Computed values

formula	case	method	remark	combined adsorption energy E_ads of both molecules in the pre-reaction complex (negative if favourable) [eV]	E(separated products) − E(separated reactants) [eV]	energy of the separated products relative to the separated reactants for the best site found [eV]	E(adsorbed products) − E(separated reactants) [eV]
α-cristobalite SiO2(101) with a surface NH2 density of 4.9 nm⁻²	etch step (*O)3SiF + HF(g) + NH3(g) → (*O)2SiF2 + *OH + NH3(g) (HF breaking the Si-O back bond, with NH3 as the proton's relay), 1.63 nm² cell	r2SCAN+rVV10	not checked against measurements; the surface is metastable, as it has a lower form	-1.27	-0.03	-0.51	-0.48